Calculated properties

## a-HfO2 slab with 6.7 surface OH per nm², reaction [C6H6N]* + Hf(OiPr)4 → OiPr* + [C6H6N]Hf(OiPr)3 (Hf(OiPr)4 = tetraisopropoxohafnium) at a full inhibitor layer of aniline (bound by aniline + OH* → C6H6N* + H2O; 4.2 per nm²), less one molecule per cell,, surface cell area 1.19 nm²
r²SCAN+rVV10 results
remark: not checked against measurements; one patch of a glass that a learned potential made; the separated products may be too high
reaction energy including product desorption, relative to the separated reactants: 0.22 eV